{"compound": "ordered Hg0.4Zn0.6S0.2Te0.8", "space_group": "R3m", "system": "on the lattice of Cd2Zn3STe4", "method": "HISS", "theoretical direct band gap [eV]": 0.802}
{"compound": "h-W2N3", "method": "HSE06+D3(BJ)", "volume [Å3/atom]": 11}
{"compound": "MoPt2S6", "space_group": "C2/m", "method": "rVV10", "lowest zone-center optical phonon frequency (negative if imaginary) [1/cm]": 34.14}
{"compound": "TlAsF6", "space_group": "R-3", "method": "r2SCAN+SOC", "volume [Å3/atom]": 15}